First-principles data

rev-vdW-DF2//r2SCAN+rVV10 gives the reaction OH* + MeSO3H → O3SMe* + H2O (surface group's replacement) on hydroxylated rutile SnO₂(110) with terminal OH at 4.7 nm⁻² and bridging OH at 4.7 nm⁻² (1.29 nm² simulation cell) (remark: not checked against measurements; sensitive to the slab's thickness) an adsorption energy before reaction, E(adsorbed) − E(separated) of -0.76 eV, a reaction energy ΔE, separated reactants → separated products of -0.49 eV, a best-site reaction energy including product desorption, from separated reactants to separated products (best of the sites found) of -0.59 eV, an E_rxn with the gaseous product still adsorbed, relative to the separated reactants of -1.05 eV and a ΔE_des of the gaseous product of 0.57 eV.

B2GP-PLYP-D3(BJ)//ωB97X-D3(BJ) predicts that the PtO + Cl channel of gas-phase PtOCl dissociation (remark: not checked against measurements; a ground state's spin is unsure) has a D_0 of 3.05 eV.

PBEsol ΔSCF on r2SCAN+rVV10 geometries predicts that a Si atom (bonded to 3 C and Sb; one of 3 alike) of gaseous tris(trimethylsilyl)antimony (Sb(SiMe3)3) (gas phase, single molecule) (remark: its lab check passed, but lacked some of these elements) has an EB(Si 2p3/2) (E_vac = 0, calibrated to one experimental line) of 105.40 eV and a Si 2p3/2 core-level shift with respect to Si bound to 4 H atoms in gaseous SiH₄ of -1.70 eV.

PBE0-D3(BJ)//ωB97X-D3(BJ) predicts that the dissociative attachment process e + CrH₂ → H⁻ + CrH in the gas phase (remark: not checked against measurements) has a thermodynamic threshold energy at 0 K of 1.37 eV.

r2SCAN+rVV10 gives the reaction Hf(hfac)3* + F* + Hhfac(g) → Hf(hfac)4* + HF(g) at a top Hf atom (originally bonded to 6 F) on HfF₄(100) (in-plane supercell area: 1.52 nm2) (remark: not checked against measurements; a state may be metastable; crowded by its periodic images) a reaction energy for uptake of the ligand of 1.76 eV.

RPBE//rev-vdW-DF2 predicts that HCHO* on Si-terminated C54-TiSi₂(111) (remark: the same calculation in rev-vdW-DF2 missed its lab check on binding energies) has a harmonic-oscillator adsorption free energy at 10 Pa, 200 °C of 0.52 eV, a harmonic-oscillator adsorption free energy at 10 Pa, 300 °C of 0.78 eV and a harmonic-oscillator adsorption free energy at 10 Pa, 400 °C of 1.04 eV.

BEEF-vdW on rescaled rev-vdW-DF2 geometries predicts that N in place of one Si atom 1.6 Å below the Ni/Si-terminated NiSi(010) surface (axes b < a < c, N relaxes off the site) (remark: the same calculation in rev-vdW-DF2 missed its lab check on pure metals; metastable, as a structure with a displaced host atom lies lower) has a substitutional impurity formation energy (μ_N set by gaseous NH₃ minus 3/2 H₂, μ_Si by bulk solid Si) of 2.10 eV and a segregation energy relative to the equivalent site 5.0 Å below the surface (negative if this site is favored) of -1.59 eV.

ωB97X-D3(BJ) gives gaseous InMe2(tBu)⁺ (doublet, cation of: (tert-butyl)dimethylindium) an energy of zero-point vibrations of 5.228 eV.

ωB97M-V//ωB97X-D3(BJ) gives the gas-phase dissociation GaBr3(PMe3)⁺ → GaBr2(PMe3) + Br⁺ (remark: not checked against measurements) an energy change on dissociation at 0 K of 6.51 eV.

r2SCAN ΔSCF on r2SCAN+rVV10 geometries predicts that a C atom (in C12H30HfN3; bonded to 2 H, N and C; one of 6 alike) of the adsorbed product of the step O-H* + Hf(NEt2)4 → O-Hf(NEt2)3* + HNEt2 on hydroxylated α-Al2O3(0001), with 15.3 bridging OH per nm² (coverage 0.73 per nm²) (remark: its lab check passed, but had no case like this; the product may have lower forms) has a C 1s binding energy (referenced to the vacuum level of the adsorbate-free surface, calibrated to one measured line) of 289.17 eV.

transition-state theory on optB88-vdW//r2SCAN+rVV10 gives tetrakis(dimethylamido)hafnium adsorbed on a full inhibitor layer of acetic acid (bound by AcOH + OH* → C2H3O2* + H2O; 4.5 per nm²), less one molecule per cell, on hydroxylated monoclinic ZrO₂(1̄11) facet bearing 4.5 bridging OH groups per square nanometer (1.33 nm² periodic slab model) (remark: not checked against measurements; with estimated vibrations) a log10 of the first-order rate constant for molecular desorption in s⁻¹ at 150 °C of 11.5.

scalar-relativistic r2SCAN predicts that the Se–Xe pair (neutral atoms, isolated) (lowest electronic state found, interaction energy divided by the bare nuclear Coulomb repulsion) (remark: not checked against measurements) has a screening function φ(1.3 Å) of 0.00351, a screening function φ(1.4 Å) of 0.00258, a screening function φ(1.5 Å) of 0.00188, a screening function φ(1.6 Å) of 0.00134, a screening function φ(1.8 Å) of 0.000659 and a screening function φ(2 Å) of 0.000306.

a collision-limit estimate on ωB97M-V//PBE0-D3(BJ) with Lindemann falloff predicts that the gas-phase reaction Al(CH3CH2CH2CH2)(CH3)2 → Al(C2H4)(CH3)2 + C2H5 (remark: not checked against measurements) has a log10 of the upper limit to the rate constant in s⁻¹ at 300 °C in 100 Pa of N₂ of -8.4.

HSE06 (relaxed in HSE06) + transition-state theory with r2SCAN prefactors gives H_i in a-In-Zn-O (In:Zn = 1:3) (model 4 (153 atoms/cell)) (remark: a learned potential made the glass; the activation energy is too high, to judge by measurements; the highest saddle's energy is only estimated) an effective activation energy of defect diffusion, charge state +1, 100 to 400 °C of 1.01 eV and a log10 of the frequency factor D0 for diffusion in cm²/s, charge +1, 100–400 °C of -1.1.

rev-vdW-DF2 gives the SiClN(CH₃)₂* → N(CH₃)₂* + SiCl* reaction on silicon-terminated MnP-type RhSi(011) (axes b < a < c) a stretched N-Si bond length in the TS geometry (bond breaking) of 2.64 angstrom, an imaginary frequency of the transition state (magnitude, rigid slab) of 132 1/cm, a Bader charge on the adsorbate in the transition state (net) of -0.14 e and a ZPE correction to the forward barrier of -0.05 eV.

PBE0-D3(BJ) on r2SCAN+rVV10 geometries predicts that the reaction Al-O + H2O → Al-OH + H-O of one molecule with one Al-O bond in MgAl₂O₄ in the amorphous state (one typical bond, r = 1.78 Å, θ(Al–O–Al) = 112°/117° to it, nearest neighbors of attacked Al: 4 O, of leaving O: 3 Al) (remark: a learned potential made the glass; the attacked bond doesn't fully break; a higher saddle may lie on the way) has a computed band gap Eg at Γ for the transition structure of 5.85 eV.

ωB97M-V//ωB97X-D3(BJ) gives the gas-phase dissociation SeH(iPr)⁻ (in loosely held pieces) → SeH + iPr⁻ (remark: not checked against measurements; the ion is at best metastable) an energy change on dissociation at 0 K of 2.56 eV.

HISS gives Cu on Hf's site in HfZrO4 [Pc] (net spin 3 μB at charge +2 and 4 μB at charge +1, in a metastable form at charge +2) (remark: the same atoms are lower as another defect; may be a broken-symmetry spin state; one charge is never the lowest (negative U); the spin is unsure; such values missed their lab check) an energy released on relaxing charge state +2 from the equilibrium geometry of charge state +1 to its own of 1.30 eV, a Huang–Rhys factor for lattice relaxation after the charge-state change +1 → +2, evaluated in charge state +2 of 40, an accepting-mode phonon energy ħΩ for charge state +2, along the +2/+1 configuration coordinate of 27 meV, an energy released on relaxing charge state +1 from the equilibrium geometry of charge state +2 to its own of 1.43 eV, a Huang–Rhys factor for lattice relaxation after the charge-state change +2 → +1, evaluated in charge state +1 of 42 and an accepting-mode phonon energy ħΩ for charge state +1, along the +2/+1 configuration coordinate of 29 meV.

r2SCAN gives an O atom (bonded to 1 In, 1 Ga and 1 Zn; 2.98 Å from the defect) at an O vacancy (charge 0; the missing O was bonded to 2 Ga and 1 Zn; nearest metals Zn at 1.6 Å, Ga at 1.6 Å, Ga at 1.6 Å, Ga at 3.1 Å and Ga at 3.3 Å) in amorphous 1:2:1 indium-gallium-zinc oxide (remark: not checked against measurements; a learned potential made the glass; with the core hole its sign may differ) an initial-state O 1s core-level binding energy shift relative to the O average in the defect-free film of -0.14 eV and a defect-induced initial-state shift in the O 1s binding energy of the same atom of -0.13 eV.

RPA@PBEsol//r2SCAN+rVV10 predicts that H₂S on bare silicon(111), (2×2) with adatoms and rest atoms (intact molecule, surface coverage 0.65 nm^-2) (remark: this method missed its lab check; at best metastable, as a reacted form is lower in r2SCAN+rVV10) has an adsorption energy, negative when adsorption is favourable of -0.24 eV.

B2GP-PLYP-D3(BJ)//ωB97X-D3(BJ) gives the SnH(OH)₂⁺ + OH⁻ channel in the electron-impact ion-pair dissociation of gas-phase SnH(OH)₃ (remark: not checked against measurements) a thermodynamic threshold energy at 0 K of 9.78 eV.

HSE06 on r2SCAN geometries predicts that a Zn atom (neighbours O at 1.88, 1.89, 1.92 and 2.11 Å; nearest metal Ga at 2.95 Å; 2.75 Å from the defect) at an O vacancy (charge +2; the missing O was bonded to 1 Ga and 3 Zn; nearest metals Zn at 2.0 Å, Zn at 2.5 Å, Zn at 2.7 Å, Ga at 2.8 Å and Ga at 3.1 Å) in amorphous 1:3:6 indium-gallium-zinc oxide (remark: such values missed their lab check; a learned potential made the glass; includes a lasting rearrangement of the glass) has a ⁶⁷Zn NQCC (C_Q) of 25.2 MHz and a quadrupole asymmetry parameter η of 0.62.

scalar-relativistic r2SCAN predicts that an isolated pair of neutral Ga and In atoms (lowest electronic state found, spin-unrestricted) has a ⟨S²⟩ value at R = 1.3 Å of 2.01, a ⟨S²⟩ value at R = 1.4 Å of 2.01, a ⟨S²⟩ value at R = 1.5 Å of 2.01, a ⟨S²⟩ value at R = 1.6 Å of 2.01, a ⟨S²⟩ value at R = 1.8 Å of 2.01 and a ⟨S²⟩ value at R = 2 Å of 2.01.

ωB97M-V/SMD//B3LYP-D4 gives the second transition state in the aqueous cleavage of the Si-Si bond of SiH2(OH)-Si(OH)3 (a cluster model of silicon) by water (3 further explicit waters, in pure water, associative path; at this point: Si-Si breaks) a WBI of the Si–Si bond to the leaving group of 0.39, an IAO charge on the central Si atom of 1.21 e and an IAO partial charge of the leaving silicon atom of 1.04 e.